Calculated properties

Formula & Space group & Case & Method & a [Å] & Lattice parameter c [Å] & Mean dopant–neighbour distance over the 6 closest atoms [Å] & per-atom volume change ΔV/V$_{0}$ [%] \\
\hline
ordered Sn$_{0.5}$Si$_{0.5}$O$_{2}$ & P-42$_{1}$m, No. 113 & gallium replacing tin, site fraction 1/4 & DFT-r2SCAN & 4.433 & 5.875 & 1.982 & -2.275 \\